Computed values

When a Ga atom (neighbours O at 1.83, 1.87 and 1.88 Å; H at 1.62 Å; nearest metal Ga at 2.97 Å; 1.62 Å from the defect) at an O vacancy holding one H (charge -1; as H on metal; the missing O was bonded to 1 In, 1 Ga and 2 Zn; nearest metals Ga at 1.9 Å, Zn at 2.0 Å, In at 2.2 Å, Zn at 2.7 Å and Ga at 3.5 Å) in InGaZnO4 (amorphous, low density, 5.53 g/cm³) is calculated with DFT-r2SCAN (remark: such values missed their lab check; a learned potential made the glass; it may ionize in a larger cell; metals trap two of the electrons, and in HSE06 such forms are almost never as stable as charge +1), the quadrupole coupling C_Q of ⁷¹Ga is 26.0 MHz and the field-gradient asymmetry η is 0.67.